[r²SCAN+rVV10] C10H10At2N2Pd in #12: crystallographic density D_x = 3.463 g/cc, mean nearest-neighbour (NN) spacing = 1.275 Å, unit cell dimension a = 7.689 Å, lattice parameter b = 15.42 Å, c = 5.551 Å, lattice parameter β (conventional cell) = 94.17 deg